Q: What does r2SCAN+rVV10 with PBEsol's Born charges and ε∞ give for perovskite-structured TbScO₃ (space group Pnma, unstressed, pseudo-cubic axes ordered a ≤ b ≤ c, fixed-strain monodomain response at 0 K)?
A: The zero-frequency relative permittivity along a is 23.1, the static relative permittivity along the b axis is 23.1 and the static εr along c is 28.6.

Q: What does PBEsol give for perovskite BaCeO3 (stress-free, space group Pnma, pseudocubic axes a ≤ b ≤ c, single domain at 0 K and fixed strain)?
A: The zero-frequency relative permittivity along a is 28.5, the static relative permittivity along the b axis is 27.5 and the static εr along c is 27.5.

Task: estimate the PBEsol result for perovskite CdTiO3 (stress-free, space group Pna21, pseudocubic axes a ≤ b ≤ c, single domain at 0 K and fixed strain) (remark: the same calculation in r2SCAN+rVV10 missed its lab check; the cell is polar, so this may be a frozen ferroelectric's response).
Answer: zero-frequency relative permittivity along a 128, static relative permittivity along the b axis 128 and static εr along c 77.9

Q: What does PBEsol give for BaO with the sodium chloride structure (stress-free, space group Fm-3m, pseudocubic axes a ≤ b ≤ c, single domain at 0 K and fixed strain) (remark: this method missed its lab check; the soft mode is very sensitive to the pseudopotentials)?
A: The zero-frequency relative permittivity along a is 109, the static relative permittivity along the b axis is 109 and the static εr along c is 109.

Task: estimate the r2SCAN+rVV10 with its own Born charges and ε∞ result for perovskite-structured NdAlO₃ (T = 0 K, single domain, constant-strain conditions, stress-free R3̄c geometry, pseudo-cubic c ≥ b ≥ a) (remark: functionals give different space groups).
Answer: zero-frequency relative permittivity along a 22.4, static relative permittivity along the b axis 22.5 and static εr along c 22.5

Q: What does LDA give for MgO with the sodium chloride structure (stress-free, space group Fm-3m, pseudocubic axes a ≤ b ≤ c, single domain at 0 K and fixed strain) (remark: this method missed its lab check; r2SCAN+rVV10 misses the rise in permittivity seen in real (Be,Mg)O films)?
A: The zero-frequency relative permittivity along a is 9.41, the static relative permittivity along the b axis is 9.41 and the static εr along c is 9.41.

Task: estimate the PBEsol result for perovskite-structured SrSnO₃ (space group Pnma, unstressed, pseudo-cubic axes ordered a ≤ b ≤ c, fixed-strain monodomain response at 0 K).
Answer: zero-frequency relative permittivity along a 18.0, static relative permittivity along the b axis 16.7 and static εr along c 16.7

Task: estimate the r2SCAN+rVV10 with PBEsol's Born charges and ε∞ result for perovskite BaZrO3 (stress-free, space group I4/mcm, pseudocubic axes a ≤ b ≤ c, single domain at 0 K and fixed strain) (remark: its symmetry isn't settled).
Answer: zero-frequency relative permittivity along a 48.6, static relative permittivity along the b axis 48.9 and static εr along c 48.2

Task: estimate the r2SCAN+rVV10 with its own Born charges and ε∞ result for perovskite-structured LaLuO₃ (space group Pnma, unstressed, pseudo-cubic axes ordered a ≤ b ≤ c, fixed-strain monodomain response at 0 K).
Answer: zero-frequency relative permittivity along a 32.5, static relative permittivity along the b axis 26.5 and static εr along c 26.5

Q: What does r2SCAN+rVV10 with PBEsol's Born charges and ε∞ give for perovskite-structured NdLuO₃ (space group Pnma, unstressed, pseudo-cubic axes ordered a ≤ b ≤ c, fixed-strain monodomain response at 0 K)?
A: The zero-frequency relative permittivity along a is 22.7, the static relative permittivity along the b axis is 22.7 and the static εr along c is 28.0.

Task: estimate the LDA result for perovskite-structured SrCeO₃ (space group Pnma, unstressed, pseudo-cubic axes ordered a ≤ b ≤ c, fixed-strain monodomain response at 0 K).
Answer: zero-frequency relative permittivity along a 31.0, static relative permittivity along the b axis 20.8 and static εr along c 20.8

Task: estimate the LDA result for perovskite-structured DyAlO₃ (space group Pnma, unstressed, pseudo-cubic axes ordered a ≤ b ≤ c, fixed-strain monodomain response at 0 K).
Answer: zero-frequency relative permittivity along a 15.3, static relative permittivity along the b axis 16.0 and static εr along c 16.0